DFT results

(Ca, Zr)-codoped w-GaN with Ca on 8.33% and Zr on 8.33% of cation sites, (0001) film at -2% biaxial strain, one quasi-random Ga40Ca4Zr4N48 cell
functional: r²SCAN+rVV10
effective coordination number of Ga: 3.9
mean bond length of Ga: 1.937 Å
effective coordination number of Ca: 4.0
mean bond length of Ca: 2.246 Å
effective coordination number of Zr: 4.0
mean bond length of Zr: 2.061 Å

w-Ga$_{0.75}$Sc$_{0.25}$N:In with In at 8.33% of cation sites, stress-free, one quasi-random Ga32Sc12In4N48 cell
functional: r²SCAN+rVV10
effective coordination number of Ga: 4.0
mean bond length of Ga: 1.959 Å
effective coordination number of In: 4.0
mean bond length of In: 2.127 Å
effective coordination number of Sc: 4.0
mean bond length of Sc: 2.080 Å

polar Pca2₁ phase of Hf$_{0.5}$Zr$_{0.5}$O$_{2}$ with 18.8 cat.% Ga and compensating vacancies on 4.69% of O sites, stress-free, one quasi-random Hf13Zr13Ga6O61 cell
functional: r²SCAN+rVV10
effective coordination number of Ga: 4.7
mean bond length of Ga: 1.937 Å
effective coordination number of Hf: 6.3
mean bond length of Hf: 2.110 Å
effective coordination number of Zr: 6.5
mean bond length of Zr: 2.136 Å

Li+Zr co-substituted rocksalt GaN (cation-site fractions: 4.17% Li, 8.33% Zr), stress-free, one quasi-random Ga42Zr4Li2N48 cell
functional: r²SCAN+rVV10
effective coordination number of Ga: 5.8
mean bond length of Ga: 2.109 Å
effective coordination number of Li: 5.9
mean bond length of Li: 2.232 Å
effective coordination number of Zr: 5.9
mean bond length of Zr: 2.178 Å

tetragonal (P42/nmc) ZrO2 with Ga on 3.12% of the cation sites and Ta on 3.12% of the cation sites, stress-free, one quasi-random Zr30GaTaO64 cell
functional: r²SCAN+rVV10
effective coordination number of Ga: 4.0
mean bond length of Ga: 1.896 Å
effective coordination number of Zr: 6.6
mean bond length of Zr: 2.149 Å
effective coordination number of Ta: 5.1
mean bond length of Ta: 1.976 Å

wurtzite GaN with Sc on 33.3% of the cation sites, (0001) film at +3% biaxial strain, one quasi-random Ga32Sc16N48 cell
functional: r²SCAN+rVV10
effective coordination number of Ga: 4.0
mean bond length of Ga: 1.981 Å
effective coordination number of Sc: 4.0
mean bond length of Sc: 2.107 Å
effective coordination number of N: 3.9
mean bond length of N: 2.014 Å

Zn+Si co-substituted rocksalt GaN (cation-site fractions: 25% Zn, 25% Si), stress-free, one quasi-random Ga24Zn12Si12N48 cell
functional: r²SCAN+rVV10
effective coordination number of Ga: 5.5
mean bond length of Ga: 2.080 Å
effective coordination number of Si: 5.3
mean bond length of Si: 1.902 Å
effective coordination number of Zn: 5.7
mean bond length of Zn: 2.171 Å

w-GaN:In with In at 8.33% of cation sites, (0001) film at +1% biaxial strain, one quasi-random Ga44In4N48 cell
functional: r²SCAN+rVV10
effective coordination number of Ga: 4.0
mean bond length of Ga: 1.958 Å
effective coordination number of In: 4.0
mean bond length of In: 2.124 Å
effective coordination number of N: 3.9
mean bond length of N: 1.966 Å

rs-Al$_{0.75}$Sc$_{0.25}$N with 50 cation% Ga, stress-free, one quasi-random Ga24Sc12Al12N48 cell
functional: r²SCAN+rVV10
effective coordination number of Ga: 5.9
mean bond length of Ga: 2.115 Å
effective coordination number of Sc: 5.9
mean bond length of Sc: 2.181 Å
effective coordination number of Al: 5.9
mean bond length of Al: 2.071 Å

w-GaN:Er with Er at 8.33% of cation sites, stress-free, one quasi-random Ga44Er4N48 cell
functional: r²SCAN+rVV10
effective coordination number of Ga: 4.0
mean bond length of Ga: 1.951 Å
effective coordination number of Er: 4.0
mean bond length of Er: 2.182 Å
effective coordination number of N: 3.9
mean bond length of N: 1.960 Å

wurtzite GaN with Ca on 8.33% of the cation sites and Si on 8.33% of the cation sites, stress-free, one quasi-random Ga40Ca4Si4N48 cell
functional: r²SCAN+rVV10
effective coordination number of Ga: 3.9
mean bond length of Ga: 1.944 Å
effective coordination number of Ca: 4.0
mean bond length of Ca: 2.232 Å
effective coordination number of Si: 3.9
mean bond length of Si: 1.790 Å